{"formula": "amorphous SiO2 with 4.1 OH/nm²", "case": "reaction O-H* + Ru(tmm)(CO)3 → O-Ru(CO)3(tmm·H)* (Ru(tmm)(CO)3 = tricarbonyl(trimethylenemethane)ruthenium) at a full inhibitor layer of methanesulfonic acid (bound by MeSO3H + OH* → CH3SO3* + H2O; 3.4 per nm²), less one molecule per cell,, 1.45 nm² cell, gas at 10 Pa", "xc": "transition-state theory on ωB97M-V//r2SCAN+rVV10", "remark": "not checked against measurements; from a constrained structure, not a true saddle; one patch of a glass that a learned potential made; the product can fall back, so it assumes a further step that takes 1 s; the slab has a lower form; with estimated vibrations", "log10 of net reaction events per site per second at 150 °C, disregarding competing reactions": -12.2, "log10 of net reaction events per site per second at 250 °C, disregarding competing reactions": -12.6, "log10 of net reaction events per site per second at 350 °C, disregarding competing reactions": -12.9}
{"formula": "amorphous Si3N4 with 4.3 NH2 and 4.3 NH per 100 Å² of surface", "case": "reaction [C5H9O2]* + Ru(EtCp)2 → EtCp* + [C5H9O2]Ru(EtCp) (Ru(EtCp)2 = bis(ethylcyclopentadienyl)ruthenium) at a full inhibitor layer of pivalic acid (bound by tBuCOOH + NH2* → C5H9O2* + NH3; 3.4 per nm²), 1.16 nm² cell, gas at 10 Pa", "xc": "transition-state theory on r2SCAN+rVV10", "remark": "not checked against measurements; from a constrained structure, not a true saddle; its edge-sharing tetrahedra may be unusually reactive; one patch of a glass that a learned potential made; other bonds change too; the final products' energy is unknown; the slab has a lower form; with estimated vibrations", "log10 of net reaction events per site per second at 150 °C, disregarding competing reactions": -105.8, "log10 of net reaction events per site per second at 250 °C, disregarding competing reactions": -85.9, "log10 of net reaction events per site per second at 350 °C, disregarding competing reactions": -72.3}
{"formula": "amorphous Al2O3 with 7.2 OH/nm²", "case": "reaction [C5H5N]* + Mo(CO)6 → [C5H5N]Mo(CO)5* + CO at a full inhibitor layer of pyridine (bound by pyridine → pyridine*; 0.9 per nm²), 1.11 nm² cell, gas at 10 Pa", "xc": "transition-state theory on ωB97M-V//r2SCAN+rVV10", "remark": "not checked against measurements; a product has no bond to the surface, and might desorb; from a constrained structure, not a true saddle; one patch of a glass that a learned potential made; other bonds change too; the slab has a lower form; with estimated vibrations", "log10 of net reaction events per site per second at 150 °C, disregarding competing reactions": -18.0, "log10 of net reaction events per site per second at 250 °C, disregarding competing reactions": -14.6, "log10 of net reaction events per site per second at 350 °C, disregarding competing reactions": -12.3}
{"formula": "bare Ru(0001)", "case": "reaction Hf(MeCp)2Me(OMe) → C14H19HfO* + H* (by C-H scission; Hf(MeCp)2Me(OMe) = methoxo(methyl)bis(methylcyclopentadienyl)hafnium) at a full inhibitor layer of butylphosphonic acid (bound by BuPO3H2 → PC4H10O3* + ½ H2; 5.7 per nm²), less one molecule per cell,, 1.57 nm² cell, gas at 10 Pa", "xc": "transition-state theory on r2SCAN+rVV10", "remark": "not checked against measurements; a higher saddle may lie on the way; a product has no bond to the surface, and might desorb; an unconfirmed saddle; the reference layer relaxed to a lower form; with estimated vibrations", "log10 of net reaction events per site per second at 150 °C, disregarding competing reactions": -32.3, "log10 of net reaction events per site per second at 250 °C, disregarding competing reactions": -27.0, "log10 of net reaction events per site per second at 350 °C, disregarding competing reactions": -23.4}
{"formula": "amorphous HfO2 with 6.7 OH/nm²", "case": "reaction O-H* + Ru(EtCp)2 → O-Ru(EtCp)* + EtCpH (Ru(EtCp)2 = bis(ethylcyclopentadienyl)ruthenium) at a full inhibitor layer of (dimethylamino)trimethylsilane (bound by SiMe3(NMe2) + H* → SiC3H9* + C2H7N; 2.5 per nm²), 1.19 nm² cell, gas at 10 Pa", "xc": "transition-state theory on HSE06-D3(BJ)//r2SCAN+rVV10", "remark": "not checked against measurements; an unconfirmed saddle; one patch of a glass that a learned potential made; with estimated vibrations", "log10 of net reaction events per site per second at 150 °C, disregarding competing reactions": -30.6, "log10 of net reaction events per site per second at 250 °C, disregarding competing reactions": -25.1, "log10 of net reaction events per site per second at 350 °C, disregarding competing reactions": -21.4}
{"formula": "clean (110) surface of tungsten", "case": "reaction [C11H19O2]* + Hf(NMe2)4 → NMe2* + [C11H19O2]Hf(NMe2)3* (Hf(NMe2)4 = tetrakis(dimethylamido)hafnium) at a full inhibitor layer of 2,2,6,6-tetramethyl-3,5-heptanedione (enol) (bound by Hthd → C11H19O2* + ½ H2; 1.3 per nm²), 1.48 nm² cell, gas at 10 Pa", "xc": "transition-state theory on r2SCAN+rVV10", "remark": "not checked against measurements; from a constrained structure, not a true saddle; the final products' energy is unknown; with estimated vibrations", "log10 of net reaction events per site per second at 150 °C, disregarding competing reactions": -55.3, "log10 of net reaction events per site per second at 250 °C, disregarding competing reactions": -46.1, "log10 of net reaction events per site per second at 350 °C, disregarding competing reactions": -39.7}